Calculated properties

We ran r2SCAN+rVV10 shifted to the HSE06 gap on C11H16Cl2N2OPd (C2, monoclinic) and found that its 589 nm refractive index along an indicatrix axis inclined at 4° to a is 1.64, its refractive index along the b axis at 589 nm is 1.82 and its index of refraction at 589 nm almost perpendicular to the ab-plane is 1.84.
We ran r2SCAN+rVV10 on Ba2GeAsP (P21/m, monoclinic) and found that its reflectance at a wavelength of 450 nm is 32 %, its reflectance at a wavelength of 550 nm is 32 %, its reflectance at a wavelength of 633 nm is 34 % and its reflectance at a wavelength of 650 nm is 37 %.
We ran r2SCAN+U on CrP3O9 (C2/c) and found that its largest local spin moment inside an integration sphere is 2.42 μ_B and its stabilization energy of the best altermagnetic state over the best competing magnetic state is -1.3 meV per magnetic atom.
We ran r2SCAN+rVV10 shifted to the HSE06 gap on C6H10O (P212121) and found that its photon energy at which the direct absorption coefficient reaches 1 μm⁻¹ is 5.53 eV, its calculated absorption onset energy minus bandgap is 0.13 eV, its photon energy at which the direct absorption coefficient reaches 10 μm⁻¹ is 7.60 eV, its 589 nm absorption coefficient due to k-conserving transitions is 0.00 per μm and its ideal solar cell efficiency for a 0.5 μm thick absorber with direct absorption only is 0.0 %.